Simulation summary

Formula & Symmetry & System & Functional & Remark & Result \\
\hline
Al3 As2 In3 Sb4 & Cm, no. 8 & - & DFT-LDA & doubtful: it includes the strain energy of another functional's geometry & ΔEf -0.16 eV atom⁻¹ \\
Y2ScIn3Se6 & C2/m & Gd substituting for Y, 1 in 6 & r2SCAN meta-GGA & - & calculated largest spacing between adjacent energy levels near the Fermi level 0.763 eV \\
W3Se2S3Te & Cm & - & rev-vdW-DF2 & - & ΔEf -0.66 eV atom⁻¹ \\
Pd2 Pt3 Zn4 & P-3m1, no. 164 & (11-20) surface plane, 6.4 Å thick film & BLYP & - & electronic density of states near the Fermi level (within about 0.2 eV) 0.347 states/eV per atom \\
S10 Sn2 Ti2 Zr1 & P3m1, no. 156 & P_S (site 6 of 10), 1 in every 30 substituted & r2SCAN+rVV10 & doubtful & net spin magnetic moment per cell 0.990 μB; largest single-site spin moment (m_max) 0.285 μB \\
Sc2TiAs3 & I4/mmm & (110) surface, 10.6 Å film & GGA-PBEsol & - & surface energy σ 0.69 J/m² \\
Ge2 Pt1 Se2 Te2 & - & Ga_Ge in a sheet, 1 in every 10 substituted & r2SCAN meta-GGA & doubtful & work function φ 5.70 eV \\
Br6 Ca2 Pb1 & - & sheet & GGA-PBEsol & - & ionization potential (IP) 6.99 eV \\
ordered Mg0.5Cd0.5S0.25Te0.75 & Cm, no. 8 & (010) surface plane, 11.1 Å thick film & HISS & - & ionization potential (IP) 6.39 eV \\
YAuO2 & P63/mmc & (10-10) surface, 12.2 Å film & r2SCAN meta-GGA & - & ionization potential (IP) 5.63 eV \\
wurtz-stannite Ag2CdSiS4 & - & Se_S (site 1 of 3), 1 in every 16 substituted & vdW-DF-C09 & doubtful: it includes the strain energy of another functional's geometry & substitution energy E_sub 0.61 eV \\
Mg3 Rh4 Ti1 & P4/mmm, no. 123 & - & WC & - & electronic density of states near the Fermi level (within about 0.4 eV) 0.420 states/eV per atom \\